Simulation summary

Mg4Te3S (Pmm2), interstitial Ar by r²SCAN+rVV10 (remark: with the framework broken) => binding energy of one added Ar atom -1.82 eV
N$_3$Sc$_2$Zr (Immm), Ar interstitial defect ($\mathrm{Ar_{i}}$) by r2SCAN => binding energy of one added Ar atom -12.28 eV, volume that one added Ar atom takes up 27.1 Å³, change of the cell's net moment with one Ar atom added 0.00 μB
Ga$_{12}$Pt$_7$Sr$_2$ (P-6), Ar interstitial defect ($\mathrm{Ar_{i}}$) by r2SCAN (remark: with the framework broken) => binding energy of one added Ar atom -3.55 eV